Simulation summary

At the r2SCAN meta-GGA level, the (20-1) surface of SrTi(PO4)2 in C2/c (ending in half a plane of SrO2 over 2 O) shows an energy of occupied surface states above the valence band maximum of 1.18 eV, an E_CBM − E_SS (lowest unoccupied surface state) of 0.28 eV and a directionally averaged tensile surface stress of 0.5 N/m.
At the r2SCAN+rVV10 with HSE06 band edges level, Ag-site Sm in AgCsO in I4/mmm (under the most favorable growth conditions for the defect) (remark: further charges may be stable) shows a formation energy with the Fermi level at midgap of 5.05 eV.